Simulation summary

Crystal; Space group; Case; Method; Remark; Result
orthorhombic SbNO; I2_12_12_1, No. 24; uniaxially strained by -3% along [001]; LDA; -; "hole conductivity effective mass (directional harmonic mean) 1.908 m_e; E(ε) − E(0) 0.575 meV per atom; uniaxial tensile stress (negative in compression) -0.321 GPa"
orthorhombic Zn2PN3; Cmce, No. 64; -; optPBE-vdW; -; hole conductivity effective mass (directional harmonic mean) 1.223 m_e
tetragonal Sr4PbO5; I4/mmm, No. 139; -; TASK; -; hole conductivity effective mass (directional harmonic mean) 0.352 m_e
Cs2Rb2KCuSb2; R-3m; -; r²SCAN; doubtful; hole conductivity effective mass (directional harmonic mean) 1.821 m_e
scheelite-type LuVO4; I41/a; +1.6% uniaxial strain along [100]; PBEsol; -; "hole conductivity effective mass (directional harmonic mean) 1.953 m_e; E(ε) − E(0) 1.340 meV per atom; uniaxial tensile stress (negative in compression) 2.576 GPa"
triclinic C16H22N2O4S; P1, No. 1; -; HLE17; -; hole conductivity effective mass (directional harmonic mean) 2.693 m_e
rhombohedral Rb3VSeTe3; R3m, No. 160; -; r²SCAN; -; "hole conductivity effective mass (directional harmonic mean) 0.837 m_e; elastic stiffness c11 16.38 GPa; elastic stiffness c12 10.35 GPa; elastic stiffness c13 9.21 GPa; elastic stiffness c33 24.66 GPa"
Ti2SiGeO8; Pmma; on the lattice of Sn2SiGeO8; r²SCAN; -; hole conductivity effective mass (directional harmonic mean) 1.736 m_e